- amorphous In-Ga-Zn-O (In:Ga:Zn = 1:4:1), O atom (bonded to 2 Ga and 1 Zn; 3.84 Å from the defect) at an O vacancy holding one H (charge +1; as H on metal; the missing O was bonded to 1 In and 2 Ga; nearest metals Ga at 1.8 Å, Ga at 1.9 Å, In at 2.4 Å, Ga at 3.2 Å and Ga at 3.5 Å): r²SCAN (remark: not checked against measurements; a learned potential made the glass; without the cell's charged background, about 0.2 eV higher per unit of positive charge; with the core hole its sign may differ) initial-state O 1s binding energy relative to the average for oxygen in the defect-free film -0.17 eV, initial-state O 1s core-level binding energy shift relative to the same atom in the defect-free structure -0.01 eV
- non-crystalline Ga2O3, O atom (bonded to 3 Ga; 2.58 Å from the defect) at an O vacancy (charge +2; the missing O was bonded to 3 Ga; nearest metals Ga at 1.6 Å, Ga at 2.1 Å, Ga at 2.2 Å, Ga at 3.1 Å and Ga at 3.3 Å): r²SCAN (remark: not checked against measurements; a learned potential made the glass; includes a lasting rearrangement of the glass; without the cell's charged background, about 0.2 eV higher per unit of positive charge; with the core hole its sign may differ) initial-state O 1s binding energy relative to the average for oxygen in the defect-free film 0.72 eV, initial-state O 1s core-level binding energy shift relative to the same atom in the defect-free structure 0.16 eV
- amorphous In-Ga-Zn-O (In:Ga:Zn = 5:1:6), O atom (bonded to 2 In and 2 Zn; 2.55 Å from the defect) at an O vacancy with one H 2.1 Å away (charge -1; as H on metal; the missing O was bonded to 2 In and 2 Zn; the metals nearest to the vacant site are In at 1.4 Å, Zn at 2.2 Å, Zn at 2.6 Å, Zn at 2.7 Å and In at 2.7 Å): r²SCAN (remark: not checked against measurements; a learned potential made the glass; the structure isn't a minimum in HSE06; it may ionize in a larger cell; metals trap two of the electrons, and in HSE06 such forms are almost never as stable as charge +1; without the cell's charged background, about 0.2 eV higher per unit of positive charge; with the core hole its sign may differ) initial-state O 1s binding energy relative to the average for oxygen in the defect-free film 0.04 eV, initial-state O 1s core-level binding energy shift relative to the same atom in the defect-free structure 0.00 eV
- a-InGaZnO4 (cooling rate 3 K/ps), O atom (bonded to 1 In, 1 Ga and 1 Zn; 3.24 Å from the defect) at an O vacancy holding one H (charge +1; as H on metal; the missing O was bonded to 1 In, 1 Ga and 1 Zn; nearest metals Ga at 1.9 Å, Zn at 1.9 Å, In at 2.2 Å, Ga at 3.5 Å and Ga at 3.5 Å): r²SCAN (remark: not checked against measurements; a learned potential made the glass; without the cell's charged background, about 0.2 eV higher per unit of positive charge; with the core hole its sign may differ) initial-state O 1s binding energy relative to the average for oxygen in the defect-free film -0.25 eV, initial-state O 1s core-level binding energy shift relative to the same atom in the defect-free structure 0.23 eV
- amorphous In-Ga-Zn-O (In:Ga:Zn = 4:1:1), O atom (neighbours Zn at 2.08 Å (which has 5 O), In at 2.10 Å (6 O), In at 2.14 Å (6 O), In at 2.30 Å (6 O)), quenched structure 5, no defects: r²SCAN (remark: not checked against measurements; a learned potential made the glass) initial-state O 1s binding energy relative to the average for oxygen in the defect-free film -0.26 eV
- amorphous In-Ga-Zn-O (In:Ga:Zn = 2:1:3), O atom (bonded to 2 In, 1 Ga and 1 Zn; 2.64 Å from the defect) at an O vacancy holding one H (charge +1; as H on metal; the missing O was bonded to 2 In and 1 Ga; nearest metals In at 2.1 Å, In at 2.3 Å, Ga at 2.7 Å, Zn at 3.0 Å and Ga at 3.2 Å): r²SCAN (remark: not checked against measurements; a learned potential made the glass; includes a lasting rearrangement of the glass; without the cell's charged background, about 0.2 eV higher per unit of positive charge; with the core hole its sign may differ) initial-state O 1s binding energy relative to the average for oxygen in the defect-free film 0.72 eV, initial-state O 1s core-level binding energy shift relative to the same atom in the defect-free structure 0.20 eV
- amorphous In-Ga-Zn-O (In:Ga:Zn = 2:3:1), O atom (bonded to 2 Ga and 1 Zn; 3.14 Å from the defect) at an O vacancy (charge +2; the missing O was bonded to 2 In and 2 Ga; nearest metals Ga at 2.4 Å, In at 2.5 Å, Ga at 2.6 Å, In at 2.9 Å and In at 3.6 Å): r²SCAN (remark: not checked against measurements; a learned potential made the glass; without the cell's charged background, about 0.2 eV higher per unit of positive charge; with the core hole its sign may differ) initial-state O 1s binding energy relative to the average for oxygen in the defect-free film 0.21 eV, initial-state O 1s core-level binding energy shift relative to the same atom in the defect-free structure 0.60 eV
- amorphous In-Zn-O with In:Zn = 1:5, O atom (bonded to 2 In and 2 Zn; 2.88 Å from the defect) at an O vacancy holding one H (charge -1; as H on metal; the missing O was bonded to 1 In and 3 Zn; nearest metals Zn at 1.7 Å, Zn at 1.9 Å, In at 2.1 Å, Zn at 2.6 Å and Zn at 2.9 Å): r²SCAN (remark: not checked against measurements; a learned potential made the glass; it may ionize in a larger cell; metals trap two of the electrons, and in HSE06 such forms are almost never as stable as charge +1; without the cell's charged background, about 0.2 eV higher per unit of positive charge; with the core hole its sign may differ) initial-state O 1s binding energy relative to the average for oxygen in the defect-free film 0.45 eV, initial-state O 1s core-level binding energy shift relative to the same atom in the defect-free structure -0.08 eV